[PBEsol+DMFT] 1T-vanadium(IV) sulfide: largest lasting moment of a d shell in the paramagnet = 0.460 μB, largest instantaneous moment of a d shell = 1.837 μB
[PBEsol+DMFT] VRuMo2O10 (space group P4), neutral Mo vacancy, 28-atom cell: largest lasting moment of a d shell in the paramagnet = 0.464 μB, largest instantaneous moment of a d shell = 1.636 μB
[PBEsol+DMFT] TiRuCoGe (space group F-43m, no. 216), neutral Co vacancy, 32-atom cell: largest lasting moment of a d shell in the paramagnet = 0.585 μB, largest instantaneous moment of a d shell = 1.543 μB
[PBEsol+DMFT] Na2NiPbO4 (space group P2/m, no. 10): largest lasting moment of a d shell in the paramagnet = 1.889 μB, largest instantaneous moment of a d shell = 1.921 μB
[PBEsol+DMFT] FeCo3Al2 (space group P4/mmm, no. 123), neutral Fe vacancy, 24-atom cell: largest lasting moment of a d shell in the paramagnet = 2.501 μB, largest instantaneous moment of a d shell = 2.734 μB
[PBEsol+DMFT] LaCr2Si2C (space group P4/mmm, no. 123), Mn-for-Cr substitution, 1 in 8: largest lasting moment of a d shell in the paramagnet = 0.934 μB, largest instantaneous moment of a d shell = 2.064 μB
[PBEsol+DMFT] Mn3FeSi4 (space group R3, no. 146), neutral Fe vacancy, 32-atom cell: largest lasting moment of a d shell in the paramagnet = 0.935 μB, largest instantaneous moment of a d shell = 2.086 μB
[PBEsol+DMFT] RhCo2 (space group P4/nmm), (100) surface, 3.9 Å film: largest lasting moment of a d shell in the paramagnet = 1.374 μB, largest instantaneous moment of a d shell = 1.822 μB, mass enhancement of the quasiparticles = 3.313
[PBEsol+DMFT] Ru4FeAl3 (space group P4/mmm, no. 123), Mn-for-Fe substitution, 1 in 4: largest lasting moment of a d shell in the paramagnet = 2.701 μB, largest instantaneous moment of a d shell = 3.066 μB
[PBEsol+DMFT] Co4Pt5Ni (space group P4/mmm, no. 123): largest lasting moment of a d shell in the paramagnet = 1.437 μB, largest instantaneous moment of a d shell = 1.867 μB, mass enhancement of the quasiparticles = 3.009
[PBEsol+DMFT] MgLaPd2Ge2, (10-10) film, about 8 Å thick (on the ordered crystal's own axes), with Ni for the outermost Pd: largest lasting moment of a d shell in the paramagnet = 0.063 μB, largest instantaneous moment of a d shell = 0.955 μB, mass enhancement of the quasiparticles = 1.090
[PBEsol+DMFT] WMo2VTe8 (space group Pmm2, no. 25), neutral vanadium-on-Te antisite (site 2 of 4), 24-atom cell: largest lasting moment of a d shell in the paramagnet = 1.064 μB, largest instantaneous moment of a d shell = 2.073 μB